- Ag1 Au1 Sc1, (100) slab, about 9 Å thick, with Pd for the outermost Ag: DFT-r2SCAN theoretical energy gap 0.00 eV